PBEsol+D3(BJ) run on Ag in Fm-3m, No. 225, (311) slab, 4.9 Å film finished: mean density of states in a window of roughly ±0.2 eV centred on EF = 0.309 states/eV per atom
HISS run on Co2Pt3Ni4 in C2/m, (100) surface, 10.4 Å film (remark: doubtful: the run may have ended in a false, metastable or unconverged electronic or spin state) finished: magnetization M = 1.03 μB per atom
r2SCAN meta-GGA run on HgAuS in C2/m, No. 12, (001) slab, 19.4 Å film finished: mean distance to the closest neighbouring atom = 2.397 angstrom, slab thickness between the outermost nuclei = 17.45 angstrom, closest atom–atom distance = 2.310 angstrom
MACE-MPA-0 (machine-learned potential) run on Ru4CaGe6 in I-42m, No. 121, (001) slab, 9.1 Å film finished: specific surface energy = 1.29 J/m²
SevenNet-l3i5 (machine-learned potential) run on CoFe7 in P-6m2, No. 187, (11-20) slab, 6.1 Å film finished: specific surface energy = 2.27 J/m²
GGA-PBEsol run on HfCu2Mg2SiO8 in C2/m, No. 12 finished: average volume per atom = 10.5 A^3/atom
DFT-LDA run on Ti3C2Si MAX phase finished: mean density of states in a window of roughly ±0.4 eV centred on EF = 0.306 states/eV per atom
HSE06 hybrid DFT run on ZnGaInO4 in R3m, No. 160 finished: theoretical maximum bandgap in the neighbourhood of the Fermi energy = 3.035 eV, theoretical energy gap between occupied and unoccupied states = 3.035 eV; vs experimental value: ZnGaInO4 (R-3m): band gap = 3.5 eV (single crystal)
HISS run on K2ScRuO6 in Fm-3m finished: mean density of states in a window of roughly ±0.4 eV centred on EF = 0.335 states/eV per atom
r2SCAN meta-GGA run on Pd3CaSi2 in Imm2, No. 44, As substitutional on Si (As_Si) (site 2 of 2), 1 in 12 finished: mean density of states in a window of roughly ±0.4 eV centred on EF = 0.350 states/eV per atom
r2SCAN meta-GGA run on Pd2Pt6In in Imm2 finished: mean density of states in a window of roughly ±0.4 eV centred on EF = 0.936 states/eV per atom, shear modulus (VRH average) = 64.69 GPa, Young's modulus (Voigt–Reuss–Hill average) = 177.4 GPa, excess enthalpy over a mechanical mixture of I4/mmm Pt8In and I4/mmm Pd8In = -23.71 meV atom⁻¹, Poisson's ratio (Hill) = 0.371, speed of sound (longitudinal, polycrystalline) = 4.217 km/s
r2SCAN+D3(BJ) run on Janus SnSSe in P3m1, No. 156, two-dimensional (2D) nanosheet, 5 layers finished: theoretical Eg (direct) = 0.909 eV
r2SCAN meta-GGA run on Sc4BBi2 in I4/mmm, No. 139 finished: mean density of states in a window of roughly ±0.2 eV centred on EF = 0.675 states/eV per atom
r2SCAN meta-GGA run on Hf8C3N3S2 in P-3m1, No. 164, neutral vacant N site (Va_N) (site 2 of 2), 48-atom cell, from the pure elements (remark: doubtful) finished: energy of formation = 3.49 eV
MACE-MPA-0 (machine-learned potential) run on Bi5SbS3Te6, As substitutional on Te (As_Te) (site 2 of 6) in a sheet, 1 in 12 finished: substitutional energy = 0.84 eV
r2SCAN meta-GGA run on La2CaTe3 in P-3m1, No. 164, (10-10) slab, 3.9 Å film finished: mean distance to the closest neighbouring atom = 3.037 angstrom, slab thickness between the outermost nuclei = 3.551 angstrom, closest atom–atom distance = 2.973 angstrom
r2SCAN+D3(BJ) run on Bi2Sb3GaTe9 in Cm, No. 8, two-dimensional (2D) nanosheet, 2 layers finished: mean distance to the closest neighbouring atom = 2.943 angstrom, vertical height h between the lowest and highest atoms = 17.89 angstrom, average spacing between neighboring layers = 10.38 angstrom
mBEEF run on ordered SnSe1.5Te0.5 in Pm, No. 6, two-dimensional (2D) nanosheet, 2 layers (remark: doubtful) finished: ionization energy = 5.97 eV
r2SCAN meta-GGA run on Mn3B2 in P4/mbm, No. 127 finished: lattice parameter along the a axis = 5.469 angstrom, lattice parameter c = 2.959 angstrom
r2SCAN meta-GGA run on ordered Mg0.5Zn0.5O in P-6m2, No. 187 finished: average volume per atom = 11.2 A^3/atom
r2SCAN meta-GGA run on ordered Ga1.5Al0.5NP in P1, No. 1, neutral Al-on-P antisite (Al_P) (site 3 of 4), 32-atom cell, from the pure elements (remark: doubtful) finished: energy of formation = 2.97 eV
sX-LDA run on PtPd5Mg2B in I4mm, No. 107 (remark: doubtful: it includes the strain energy of another functional's geometry) finished: excess enthalpy over a mechanical mixture of Fm-3m Mg2Pt6B and Fm-3m Mg2Pd6B = -11.37 meV atom⁻¹
HSE06 hybrid DFT run on VTe5, Br substitutional on Te (Br_Te) (6-fold site) in a sheet, 1 in 30 finished: mean density of states in a window of roughly ±0.4 eV centred on EF = 0.198 states/eV per atom, spin polarization near the Fermi level = 47.02 %, net magnetic moment of the simulation cell (spin only) = 7.226 Bohr magnetons, largest on-site spin moment = 2.110 Bohr magnetons
OFR2 run on Al4Pd3Ir in R3, No. 146 finished: mean density of states in a window of roughly ±0.4 eV centred on EF = 0.385 states/eV per atom
r2SCAN+rVV10 run on ZrSiS4 in P2/m, No. 10 finished: theoretical electronic band gap = 0.00 eV
r2SCAN0 run on chalcopyrite GaCuS2 finished: theoretical maximum bandgap in the neighbourhood of the Fermi energy = 3.243 eV, theoretical energy gap between occupied and unoccupied states = 3.243 eV; vs experimental value: band gap = 2.43 eV
MS-PBEl run on Al2Nb3C in P4132, No. 213, P substitutional on C (P_C), 1 in 4 finished: substitutional energy = 0.19 eV
GGA-PBEsol run on Ag2Au5 in C2/c, No. 15 (remark: without LO-TO splitting) finished: maximum zone-center phonon frequency (no LO-TO splitting) = 160 cm⁻¹
OFR2 run on Si7C in Pm, No. 6, As substitutional on Si (As_Si) (site 2 of 7), 1 in 28 (remark: doubtful: it includes the strain energy of another functional's geometry) finished: substitutional energy = 0.66 eV
WC run on tetragonal CoMg2H5, Fe substitutional on Co (Fe_Co), 1 in 8 finished: net magnetic moment of the simulation cell (spin only) = 1.002 Bohr magnetons, largest on-site spin moment = 0.363 Bohr magnetons
GGA-PBEsol run on MoZrHfGe2 in Cmmm, No. 65 finished: mean density of states in a window of roughly ±0.4 eV centred on EF = 0.365 states/eV per atom, excess enthalpy over a mechanical mixture of P4/mbm Hf2MoGe2 and P4/mbm Zr2MoGe2 = -0.625 meV atom⁻¹
GGA-PBEsol run on AlIn2AsSb2 in I-4m2, No. 119, (100) slab, 8.8 Å film finished: specific surface energy = 0.52 J/m²